DFT results

BaPd2P4 (I4/mmm), (100) surface, 10.2 Å film by r²SCAN → WF 4.28 eV